Calculated properties

FeAlTiO5 (space group Cmc21) (at 300 K) was studied in r2SCAN+U, where its median free path (heat carriers) equals 81 nm, its median speed (heat carriers) equals 4.4 km/s and its median lifetime (heat carriers) equals 14 ps.
trigonal MnPtTeO₆ (space group P3̄1c, no. 163) (temp. 600 K) was studied in r2SCAN+U, where its median free path (heat carriers) equals 22 nm, its median speed (heat carriers) equals 2.8 km/s and its median lifetime (heat carriers) equals 7.4 ps.
tetragonal Zr₂RuPtBi₂ intermetallic (space group I4̄2d, no. 122) (temp. 600 K) was studied in r²SCAN, where its median free path (heat carriers) equals 38 nm, its median speed (heat carriers) equals 2.1 km/s and its median lifetime (heat carriers) equals 16 ps.
Within r2SCAN+U+rVV10, O1-CoO₂ (space group P3̄m1, no. 164) (temp. 600 K) is found to have a median free path (heat carriers) of 36 nm, a median speed (heat carriers) of 5.1 km/s and a median lifetime (heat carriers) of 6.5 ps.
CsK2AuO2 (space group Pnma) (at 300 K) was studied in r²SCAN, where its median free path (heat carriers) equals 9.3 nm, its median speed (heat carriers) equals 1.3 km/s and its median lifetime (heat carriers) equals 6.9 ps.
Within r2SCAN+rVV10, triclinic Sc₂Te₅O₁₃ (space group P1̄, no. 2) (temp. 300 K) is found to have a median free path (heat carriers) of 32 nm, a median speed (heat carriers) of 2.4 km/s and a median lifetime (heat carriers) of 11 ps.
rhombohedral CsGdS₂ (cesium gadolinium sulfide) (space group R3̄m, no. 166) (temp. 300 K) was studied in r2SCAN+rVV10, where its median free path (heat carriers) equals 26 nm, its median speed (heat carriers) equals 1.9 km/s and its median lifetime (heat carriers) equals 13 ps.
monoclinic KYGeS₄ (space group P2₁, no. 4) (temp. 600 K) was studied in r2SCAN+rVV10, where its median free path (heat carriers) equals 7.4 nm, its median speed (heat carriers) equals 2.3 km/s and its median lifetime (heat carriers) equals 2.8 ps.